First-principles data

gas-phase reaction Al(CH3)I2 → Al(CH3)I + I | a collision-limit estimate on ωB97M(2)//PBE0-D3(BJ) with Lindemann falloff (remark: not checked against measurements) | lg(k_upper / s⁻¹) at 300 °C, 100 Pa of N2 -14.8